Calculated properties

Cs4LiSiO4 [I-4], (130) face / GGA-PBE / work function 1.5 eV
crystal of WS2 grown at anion share 0.6 and a temperature of 1100 °C, with niobium doping of 10^17.6 per cm³ / VASP (PBEsol with hybrid band edges) / log10 of the holes per cm³ 16.70 / supersaturation -1.40 eV
KRu2P2 [I4/mmm], (001) face / r2SCAN+rVV10 / work function 1.3 eV
Li4Ba3As4 [Immm], (001) face / r2SCAN+rVV10 / surface energy 0.8 J/m2
PrIr2P2 [P4/nmm] / r²SCAN / formation energy -1.1 eV/atom
AcS [P6_3/mmc] / r2SCAN+rVV10 / largest atomic moment 0.12 μB / magnetisation 0.00 T / size of the spin polarisation at Fermi level 0.0 % / lead of parallel spins over the best other order -48 meV per magnetic atom
YSbO3 [R-3] / HSE06+D3 / computed band gap 4.4 eV
negatively charged NV center with two side-site silicon atoms in diamond strained by (+1%, +0.5%, 0%) / our DFT code (PBE, 216 sites) / zero-field splitting D 2426 MHz / rhombic splitting E 310 MHz / dipolar coupling b of ¹³C at C1 22.5 MHz